Formula; Space group; Functional; Remark; Formation energy from the elements [eV atom⁻¹]
Sr2TiNbO6; P4/mmm; PBE; -; -3.0
monoclinic Tb₂Cu₉Mn₃P₇; Pm; PBE; -; -0.5
rhombohedral Y₆ScGaN₈; R-3m; r²SCAN; -; -1.8
cubic AuCu₂Co; F-43m; SevenNet-l3i5 (machine-learned potential); -; 0.2
tetragonal Al₃NAs₂; I-4m2; PBEsol; -; -0.5
tetragonal HfNb₂CN₂; I4mm; PBE; -; -1.2
Ag2In2SeTe3; C2; PBE; doubtful: it includes the strain energy of another functional's geometry; -0.3
tetragonal Ba₃SrZr₂Hf₂O₁₂; I4mm; PBEsol; -; -3.4